At the rev-vdW-DF2 level, the reaction Me-amd* + HI* → HMe-amd* + I* on Ni(111) (HMe-amd: N,N'-dimethylacetamidine, Me-amd: N,N'-dimethylacetamidinate) shows a I-H distance in the transition state (breaking bond) of 1.70 Å, a N-H distance in the transition state (forming bond) of 2.36 Å, a magnitude of the transition state's imaginary frequency (rigid slab) of 258 cm-1, a net Bader charge on the adsorbate in the transition state of -0.35 e and a zero-point correction to the forward barrier of -0.01 eV.
At the rev-vdW-DF2 level, the reaction HI* → H* + I* on Si-terminated TiSi(210) (axes b < c < a) (remark: the saddle is mainly another motion than the bond's breaking) shows a I-H distance in the transition state (breaking bond) of 1.68 Å, a magnitude of the transition state's imaginary frequency (rigid slab) of 430 cm-1, a net Bader charge on the adsorbate in the transition state of -0.04 e and a zero-point correction to the forward barrier of -0.04 eV.
At the rev-vdW-DF2 level, HI* + O* → OH* + I* on IrAl (110), mixed Al–Ir terminated surface shows a I-H distance in the transition state (breaking bond) of 1.66 Å, a H-O distance in the transition state (forming bond) of 4.17 Å, a magnitude of the transition state's imaginary frequency (rigid slab) of 111 cm-1, a net Bader charge on the adsorbate in the transition state of -1.26 e and a zero-point correction to the forward barrier of -0.01 eV.
At the rev-vdW-DF2 level, the splitting of the HI adsorbate into hydrogen and iodine adatoms on the silicon-terminated (011) face of PtSi (unit-cell edges b < a < c) (remark: the saddle is mainly another motion than the bond's breaking) shows a I-H distance in the transition state (breaking bond) of 1.75 Å, a magnitude of the transition state's imaginary frequency (rigid slab) of 21 cm-1, a net Bader charge on the adsorbate in the transition state of -0.10 e and a zero-point correction to the forward barrier of -0.03 eV.
At the rev-vdW-DF2 level, the reaction HI* + O* → OH* + I* on Si-terminated hexagonal MoSi2(10-11) shows a I-H distance in the transition state (breaking bond) of 1.81 Å, a H-O distance in the transition state (forming bond) of 1.37 Å, a magnitude of the transition state's imaginary frequency (rigid slab) of 534 cm-1, a net Bader charge on the adsorbate in the transition state of -1.53 e and a zero-point correction to the forward barrier of -0.02 eV.
According to rev-vdW-DF2, HI* + O* → OH* + I* on Al₃Sc (111), mixed Al–Sc terminated surface has a I-H distance in the transition state (breaking bond) of 1.71 Å, a H-O distance in the transition state (forming bond) of 1.75 Å, a magnitude of the transition state's imaginary frequency (rigid slab) of 56 cm-1, a net Bader charge on the adsorbate in the transition state of -1.66 e and a zero-point correction to the forward barrier of -0.01 eV.